First-principles data

At the optB88-vdW level, a (101̄0)-oriented Zr₆RuIn surface (space group R3̄, rhombohedral) (11.7-Å-thick slab) shows a work function of 3.81 eV. According to r²SCAN+SOC, a (100)-oriented SrPdSb surface (space group I4₁md, tetragonal) (4.5-Å-thick slab) has a work function of 3.10 eV.